We ran HSE06 hybrid DFT on the (100) face of Sc2SbBi (space group Pbcm) (d_slab = 8.3 Å) (remark: doubtful) and found that its theoretical E_g is 0.21 eV.